crystal, symmetry, method, calculated E_gap [eV]
Al2O9SbSr3, P-3m1, HSE, 0.00
Hf2Ni2Bi, P4/mbm, r²SCAN, 0.00
O6PbSnSr2, P21/c, HSE, 2.30
MgAu5Bi, P4/mmm, r²SCAN, 0.00
F5LiRbSc, C2/c, HSE, 9.10
Cd3Cs4F12Rb, Im-3m, HSE, 0.00
H8K3LiZn2, P-3m1, HSE, 5.13
Cu6Pt, R-3m, r²SCAN, 0.00